Task: estimate the r2SCAN result for M'-YTaO4 in P2/c (+2% biaxial strain in the (100) plane).
Answer: ε(0) 17

Q: What does PBEsol give for cubic Rb$_{2}$PbZnF$_{6}$ in Fm-3m, No. 225?
A: The ε(0) is 18.

Q: What does r2SCAN give for tetragonal Ca$_{4}$BaTe$_{5}$ in I4/mmm, No. 139?
A: The ε(0) is 13.

Task: estimate the GAM result for orthorhombic CsO in Cmce, No. 64 (+2.25% uniaxial strain along [010], other dimensions held) (remark: doubtful).
Answer: ε(0) 10

Task: estimate the r2SCAN result for Zn5S4Se in R3m.
Answer: ε(0) 9

Task: estimate the r2SCAN result for trigonal KGeO$_{6}$I in P312, No. 149 (+2.4% uniaxial strain along [1-100]).
Answer: ε(0) 7

Q: What does PBEsol give for trigonal AgAlS$_{2}$ in P3m1, No. 156 (-0.75% biaxial strain in the (11-20) plane)?
A: The ε(0) is 18.

Q: What does r2SCAN give for monoclinic Cs$_{5}$F$_{4}$Cl in C2/m, No. 12 (+3.38% shear strain between [100] and [010])?
A: The ε(0) is 10.

Q: What does PBEsol give for BaMg2As2O8 in R-3 (at 6 GPa)?
A: The ε(0) is 9.

Q: What does PBEsol+D3(BJ)-ATM give for MgTe in F-43m (+2% uniaxial strain along [001])?
A: The ε(0) is 8.
As measured, unstrained MgTe (β, wurtzite, P63mc) has a static permittivity of 6.1.

Task: estimate the r2SCAN result for BaZnOSe in P63mc.
Answer: ε(0) 11

Task: estimate the r2SCAN result for tetragonal NaCl$_{2}$ in I4/mmm, No. 139.
Answer: ε(0) 6